Task: estimate the r²SCAN on r²SCAN+rVV10 geometries result for a surface N atom (bonded to 3 Al, and to C of the adsorbate; level with the adsorbate-free surface's top heavy atom) beside reacted W(CO)6 (split into C6O5W (on Al and N) and O (on Al)) on bare AlN(10-10) surface (θ = 1.08 nm⁻²) (remark: other products may be lower).
Answer: Bader charge of N (ground state) -1.97 e and Bader charge of N (with the core hole, counting its charge) -1.58 e

Q: What does DD-r²SCAN give for the Si_B–Si_B pair in BN (F-43m) (charge-state-specific ground-state geometry) (remark: not checked against measurements)?
A: The lowest principal value of the elastic dipole (positive if it expands the crystal) (charge 0) is 28.5 eV, the middle principal value of the elastic dipole (positive if it expands the crystal) (charge 0) is 40.2 eV and the highest principal value of the elastic dipole (positive if it expands the crystal) (charge 0) is 41.3 eV.

Task: estimate the r²SCAN + transition-state theory result for interstitial H in amorphous Sn-Zn oxide (Sn:Zn = 1:1) (155-atom sample no. 5) (remark: a learned potential made the glass; not checked against measurements).
Answer: ratio of the proton's diffusivity to the deuteron's (at 100 °C) 2.0, ratio of the proton's diffusivity to the deuteron's (at 200 °C) 1.8, ratio of the proton's diffusivity to the deuteron's (at 300 °C) 1.7 and ratio of the proton's diffusivity to the deuteron's (at 400 °C) 1.6

Q: What does r²SCAN+rVV10//rev-vdW-DF2 give for the reaction W(CO)6(g) + 6 H2O(g) → W(s) + 6 CO2(g) + 6 H2(g) (remark: this method missed its lab check, putting depositions too far uphill)?
A: The electronic reaction energy is 0.61 eV, the reaction free energy with each gas at 1 bar (200 °C) is -2.69 eV, the reaction free energy with each gas at 1 bar (300 °C) is -3.16 eV and the reaction free energy with each gas at 1 bar (400 °C) is -3.65 eV.

Task: estimate the r²SCAN result for Cr on Ti's site in anatase TiO2 (I41/amd) (net spin 1 μB at charge +1 and 2 μB at charge 0).
Answer: mass-weighted displacement ΔQ between the charge states (+1/0) 2.19 amu^½ Å and largest displacement of an atom between the charge states (+1/0) 0.17 Å

Task: estimate the r²SCAN+rVV10 result for the band of the in-plane vibration of H bonded to three Ir (the highest in wavenumber of 3 such; 2 modes per cell) at the reacting site after the step SiH3* → SiH2* + H* (earlier: SiH4 dissociates at its bond to H) on Ir(111) with no preadsorbed species (A_cell = 1.0 nm²) (remark: such values missed their lab check in r2SCAN+rVV10; one H had left the Si atom beforehand, which the equation doesn't show; the product may have lower forms).
Answer: harmonic wavenumber (intensity-weighted mean) 634 cm-1 and harmonic wavenumber with D in place of H 449 cm-1

Q: What does rev-vdW-DF2//r²SCAN+rVV10 give for the reaction Zr(NMe2)4 → Zr(NMe2)3* + NMe2* (dissociative adsorption) on bare ZrO2(-111) in the monoclinic phase (lateral cell size 1.33 nm²) (remark: r2SCAN+rVV10 missed its lab check on barriers; a higher saddle may lie on the way; a lower path may exist; other bonds change too; the saddle covers only a later part of the step)?
A: The activation barrier (from the adsorbed state) is 0.99 eV and the transition-state energy (relative to the separated reactants) is -2.19 eV.

Task: estimate the HSE06 result for C_i point defect near the interface of a-Al2O3 on a-InGaZn4O7 (1.8 Å into amorphous InGaZn4O7 from interface 1, bonded to 3 O at charge +4 and to 1 O + 2 Zn at charge 0) (remark: one site in one model; its depth differs with its charge).
Answer: net spin moment (charge state +4) 0.00 μB, length of the C atom's shortest bond, to O (charge state +4) 1.254 Å and intrinsic atomic orbital (IAO) charge of the C atom (charge state +4) 0.75 e

Q: What does HSE06 give for the point defect Hf_Ga in Ga7AlAs8 (F-43m) (ordered alloy, 24g Wyckoff site, 4-fold As coordination, average bond length 2.46 Å) (remark: this method missed its lab check)?
A: The highest stable charge is 1 e and the lowest stable charge is 0.00 e.

Task: estimate the HISS result for a Si dangling bond (backed by two N and one O) with added H near the interface of Si2N2O on Si(001) (3.4 Å into the amorphous Si2N2O from interface 2) (remark: one site in one model; a lower structure may be missing; not checked against measurements).
Answer: binding energy (positive if bound) relative to a free H atom (Fermi level at mid-gap of Si) 2.51 eV and binding energy (positive if bound) relative to a free H atom (Fermi level at the CBM of Si) 3.22 eV

Task: estimate the r²SCAN result for a Zn atom (bonded to 4 O; 1.72 Å from the defect) at an O vacancy (charge +2; the missing O was bonded to 1 Ga and 3 Zn; nearest metals Zn at 1.7 Å, Zn at 2.4 Å, Ga at 2.4 Å, Zn at 3.0 Å and Ga at 3.3 Å) in amorphous mixed oxide of indium, gallium and zinc in the atomic proportions 1:1:2 (remark: such values missed their lab check; a learned potential made the glass; includes a lasting rearrangement of the glass).
Answer: quadrupole coupling C_Q of ⁶⁷Zn -18.7 MHz and field-gradient asymmetry η 0.80

Q: What does LAK on r²SCAN geometries give for an O atom (bonded to 4 Zn; 3.30 Å from the defect) at an O vacancy (charge +2; the missing O was bonded to 1 In and 3 Zn; nearest metals Zn at 1.8 Å, In at 2.5 Å, Zn at 2.5 Å, Zn at 2.6 Å and In at 3.3 Å) in amorphous In-Zn-O with In:Zn = 1:2 (remark: such values missed their lab check; a learned potential made the glass; includes a lasting rearrangement of the glass; the sign means little, as η is near 1)?
A: The quadrupole coupling C_Q of ¹⁷O is 1.78 MHz.

Q: What does DD-RSH-CAM give for Ir on Cd's site in zinc-blende CdTe (F-43m) (remark: a further charge may be stable)?
A: The lowest stable charge is -1 e.

Task: estimate the r²SCAN result for an O atom (bonded to 1 In, 1 Ga and 1 Zn; 2.99 Å from the defect) at an O vacancy holding two H (charge 0; as two H on metals; the missing O was bonded to 1 Ga and 3 Zn; nearest metals Ga at 1.6 Å, Zn at 2.1 Å, Zn at 2.2 Å, Zn at 2.7 Å and Zn at 3.4 Å) in amorphous mixed oxide of indium, gallium and zinc in the atomic proportions 1:3:6 (remark: such values missed their lab check; a learned potential made the glass).
Answer: quadrupole coupling C_Q of ¹⁷O 4.83 MHz and field-gradient asymmetry η 0.16

Q: What does r²SCAN with semicore states give for an O atom (bonded to 2 Ga and 1 Zn at 1.83 to 1.93 Å) in amorphous Ga-Zn oxide (Ga:Zn = 1:1) (defect-free, quenched sample 5) (remark: such values missed their lab check; a learned potential made the glass)?
A: The quadrupole coupling C_Q of ¹⁷O is 5.54 MHz.

Task: estimate the ωB97X-D3(BJ) result for the encounter complex for gas-phase conversion of TaH2(CH3)Cl2 and BH3 into TaH3Cl2 and BH2CH3 by ligand exchange (singlet spin state).
Answer: B-C distance (bond that the reaction forms) 3.20 Å and B-C Mayer bond order (bond that the reaction forms) 0.00

Task: estimate the harmonic transition-state theory on RPBE//rev-vdW-DF2 result for the fragmentation Ta(CH3)3(NH2)Cl2(a) → Ta(CH3)3Cl2(a) + NH2(a) on (10-11)-oriented ε-TaN with nitrogen termination (remark: a bond is so stretched that an adsorbate may be little more than its pieces; a pose with a barely broken bond is lower; the barrier may be too low, as DFT didn't follow the whole path).
Answer: log10 of the forward rate constant in s⁻¹ (200 °C) 12.7, log10 of the forward rate constant in s⁻¹ (300 °C) 12.8 and log10 of the forward rate constant in s⁻¹ (400 °C) 12.9

Task: estimate the rev-vdW-DF2 result for CHCOH on η2-CuAl(001) with mixed Al/Cu termination (cell axes ordered b < c < a).
Answer: zero-point energy change on adsorption 0.08 eV, net Bader charge on the adsorbate -1.43 e, work function change on adsorption (one adsorbate per 1.23 nm²) 0.07 eV and highest harmonic wavenumber of the adsorbate 3532 cm-1

Q: What does r²SCAN+rVV10 give for the reaction Si(SiH3)4(g) → Si(SiH3)3* + SiH3* (dissociative adsorption) at two bonded surface atoms (bare Si and bare Si) on otherwise H-covered Si(110) (1.25 nm² cell) (remark: this method missed its lab check on barriers)?
A: The activation barrier (from the adsorbed state) is 0.58 eV, the transition-state energy (relative to the separated reactants) is -0.11 eV, the reverse barrier is 2.23 eV and the overall barrier (largest rise from any state to a later one) is 0.58 eV.

Q: What does r²SCAN give for (Al, Ta) co-doped monoclinic ZrO2 (P21/c) with 6.25% Al and 6.25% Ta on the cation sites (-2% biaxial strain relative to the polar phase's (001) plane, lowest-energy orientation for this phase, one Zr28Al2Ta2O64 SQS cell) (remark: not checked against measurements)?
A: The energy relative to the polar Pca21 film is -42.4 meV per formula unit.

Q: What does TASK give for an interstitial C defect in the near-interface region of a SiO2/4H-SiC(11-20) stack (d = 0.7 Å into a-SiO2 (interface 2), coordination 1 C + 1 O for charge +2 and 1 O + 2 Si for charge -2) (remark: one site in one model; shallow levels aren't counted; includes a wider rearrangement of the stack)?
A: The stable charge with the Fermi level at the VBM of 4H-SiC is 2 e and the stable charge with the Fermi level at the CBM of 4H-SiC is 0.00 e.

Task: estimate the HSE06 result for O vacancy close to the Ge(001)/GeO2 interface (1.9 Å into the amorphous GeO2 from interface 1, total charge +1, reaction: Ge-H-Ge → Ge-Ge + H on a nearby anion) (remark: one path at one site in one model; not checked against measurements).
Answer: forward barrier 1.59 eV

Q: What does PBEsol on r²SCAN geometries give for In at an W site in a-Ru46W28N26 (unweighted average over sites) (remark: not checked against measurements; a learned potential made the glass; only 2 sites gave a value)?
A: The substitution energy (against bulk In and bulk W) is 1.59 eV.

Q: What does PBEsol on r²SCAN geometries give for Na diffusion by exchange with a vacancy in RuSi (Pm-3m) (substitutional on the Si site, paired with V_Si) (remark: not checked against measurements; may not be converged with the cell's size)?
A: The solute-vacancy binding energy (positive if they attract) is -0.40 eV.

Task: estimate the PBE0-D3(BJ)/SMD//B3LYP-D4 result for the aqueous oxidation of the Al-Sb bond of Al(OH)2(H2O)-SbH2 (a cluster model of AlSb) by H2O2 (3 further explicit waters, etchant at 1 mol/L, multistep oxidation) (remark: this method missed its lab check; the change with temperature is unreliable; the metal has fewer neighbors than in many solids, so may react far more easily than its film; the metal may hold too few waters; ωB97M-V's barriers on metals are below measured ones).
Answer: log10 of the Eyring rate per bond in s⁻¹ (80 °C, 1 mol/L of etchant) 7.8

Q: What does r²SCAN+rVV10 give for an in-plane N_Te–N_Te neighbour pair in unsupported monolayer 2H-MoTe2 (remark: such values missed their lab check)?
A: The transition level above valence band (+1/0) is -0.16 eV, the transition level below conduction band (+1/0) is 1.33 eV, the transition level relative to the vacuum level (+1/0) is -5.23 eV, the transition level above valence band (0/-1) is 0.78 eV, the transition level below conduction band (0/-1) is 0.40 eV and the transition level relative to the vacuum level (0/-1) is -4.30 eV.

Task: estimate the r²SCAN-D4//ωB97X-D3(BJ) result for the gas-phase silylation MnCp2 + SiH4 → Mn(SiH3)Cp + CpH (remark: not checked against measurements; a ground state's spin is unsure).
Answer: reaction enthalpy at 298 K 94.9 kJ/mol

Task: estimate the PBEsol ΔSCF on r²SCAN geometries result for Ag on Zn's site next to interstitial Li in wurtzite ZnO (P63mc) (charge 0, atom: O with 3 Zn at 1.92 to 1.94 Å and 1 Ag at 2.16 Å, 2.2 Å from the defect) (remark: such values missed their lab check).
Answer: core-level O 1s binding-energy shift (relative to the perfect crystal) -0.49 eV

Q: What does RPBE//rev-vdW-DF2 give for Si2H6 on the (0001) surface of ruthenium precovered with 5.9 chlorine atoms per nm² (lateral cell area: 1.02 nm²) (remark: the same calculation in rev-vdW-DF2 missed its lab check on clean surfaces; an adsorbate has partly split; it may split as it lands)?
A: The adsorption energy (negative if bound) is -1.25 eV.

Q: What does r²SCAN give for an O atom (bonded to 4 In; 3.49 Å from the defect) at interstitial H (charge -1; as a hydroxyl; nearest metals In at 2.8 Å, In at 2.9 Å, Ga at 2.9 Å, In at 3.0 Å and In at 3.1 Å) in amorphous In-Ga-O with In:Ga = 2:1 (remark: such values missed their lab check; a learned potential made the glass; metals trap two of the electrons, and in HSE06 such forms are almost never as stable as charge +1; includes a lasting rearrangement of the glass; the sign means little, as η is near 1)?
A: The quadrupole coupling C_Q of ¹⁷O is 1.72 MHz and the field-gradient asymmetry η is 0.99.

Q: What does r²SCAN give for one added water molecule, intact or split into two hydroxyls, in amorphous In-Ga oxide (In:Ga = 3:1) (remark: a learned potential made the glass; not checked against measurements, and a related check on crystals missed)?
A: The standard deviation over sites beside voids of the energy as two hydroxyls less that as the whole molecule is 0.43 eV.

Q: What does r²SCAN ΔSCF on r²SCAN+rVV10 geometries give for an O atom (bonded to C and Ti) of intact adsorbed Ti(OMe)4 on hydroxylated m-HfO2(-111) slab with 2.3 singly coordinated and 2.3 bridge-bonded OH groups per nm² of surface (θ = 0.76 nm⁻²) (remark: not checked against measurements; a bond of the surface opens)?
A: The core-level O 1s binding-energy shift (relative to O bonded to C and Ti in gaseous Ti(OMe)4) is 0.58 eV, the initial-state part of the O 1s shift (relative to O bonded to C and Ti in gaseous Ti(OMe)4) is 1.78 eV and the final-state (screening) part of the O 1s shift (relative to O bonded to C and Ti in gaseous Ti(OMe)4) is -1.20 eV.